Calculated properties

Fe4STe3 (Pmm2); DFT-PBEsol; total magnetic moment per atom 0.6 Bohr magnetons per atom